DFT results

Q: What does r2SCAN give for Hf7 Mo1 O56 P16 in No. 1?
A: The shear modulus is 37 GPa and the Young's modulus is 78 GPa.

Task: estimate the HSE06+D3 result for Bi2 Sn1 Te4 in No. 166.
Answer: volume 31.9 Å³ per atom